First-principles data

K2PdS in Cmcm
functional: HSE06 with spin-orbit coupling
calculated energy gap: 1.2 eV

Al2Li4SbTe2I3 in No. 115
functional: DFT-HSE06
calculated energy gap: 2.2 eV

TaNbC2 in P4/nmm
functional: DFT-PBEsol
calculated energy gap: 0.0 eV

Al3FeNbSc in No. 164
functional: DFT-r2SCAN
calculated energy gap: 0.0 eV

ZnTe in No. 136
functional: DFT-HSE06
calculated energy gap: 2.4 eV
experiment: ZnTe (phase not stated): band gap = 2.25 eV (direct, mainly room-temperature values)

GaBAs2 in No. 122
functional: DFT-HSE06
calculated energy gap: 1.5 eV

Ag3In2(PO4)3 in R-3c
functional: DFT-HSE06
calculated energy gap: 3.7 eV

CsSnSe2S in P-1
functional: HSE06 with spin-orbit coupling
calculated energy gap: 2.0 eV

ZnMg3Te4 in No. 31
functional: DFT-HSE06
calculated energy gap: 3.0 eV

Cu3AgLa4O4Se4 in No. 111
functional: DFT-r2SCAN
calculated energy gap: 1.8 eV

SnThRbP3 in No. 63
functional: DFT-HSE06
calculated energy gap: 1.1 eV

Li10Be3O8 in P2/c, start: r²SCAN
functional: GW (G0W0 from r²SCAN)
calculated energy gap: 8.4 eV

AuCrS2 in R-3m
functional: DFT-HSE06
calculated energy gap: 1.8 eV

MgTe in P-3m1
functional: G0W0 with spin-orbit coupling
calculated energy gap: 3.5 eV
experiment: MgTe (phase not stated): band gap = 3.49 eV

ZnGeN2 in No. 189
functional: DFT-HSE06
calculated energy gap: 2.8 eV
experiment: ZnGeN2 (Pna21): band gap = 3.4 eV (photoluminescence)

TcSn2La12SrO24 in No. 146
functional: DFT-r2SCAN
calculated energy gap: 1.9 eV

Pb2W2V3 in No. 139
functional: DFT-r2SCAN
calculated energy gap: 0.0 eV

ZnOHF in No. 36
functional: DFT-r2SCAN
calculated energy gap: 3.3 eV
experiment: ZnOHF (Pna21): optical gap = 3.6 eV (298 K, direct transition assumed in Tauc analysis, UV-Vis Tauc plot)

Ac2PS in No. 166
functional: DFT-r2SCAN
calculated energy gap: 0.0 eV

LiInTe in P4/nmm
functional: DFT-HSE06
calculated energy gap: 0.9 eV

B3ON2F in No. 9
functional: DD-r²SCANH
calculated energy gap: 8.1 eV

In31AgP31I in No. 160
functional: r²SCAN+rVV10
calculated energy gap: 0.8 eV

Al3GaP4 in No. 14
functional: DFT-HSE06
calculated energy gap: 2.6 eV

CoGe2 in No. 225
functional: DFT-r2SCAN
calculated energy gap: 0.0 eV
experiment: CoGe2 (phase not stated): band gap = 0 eV (metallic, no gap)